compound; space group; functional; ΔE_hull [meV/atom]; density [g cm⁻³]
NaCo₂As₃O₁₀; P1̄; r2SCAN+U; 3; 4.37